model SiOCH: methylated a-SiO2, 2.8 Si-CH3 nm⁻², 1.4 OH nm⁻², reaction [CHO2]* + Ru(EtCp)2 → EtCp* + [CHO2]Ru(EtCp) (Ru(EtCp)2 = bis(ethylcyclopentadienyl)ruthenium) at a full inhibitor layer of HCOOH (bound by HCOOH + OH* → CHO2* + H2O; 1.4 per nm²), cell footprint 1.45 nm², gas pressure set to 10 Pa / transition-state theory on optB88-vdW//r²SCAN+rVV10 (remark: not checked against measurements; one patch of a glass that a learned potential made; the slab may have a lower form; with estimated vibrations) / Ea for desorption of the gaseous product (Arrhenius, 250 °C) 1.05 eV / base-10 logarithm of the product desorption rate constant in s⁻¹ at 250 °C 6.8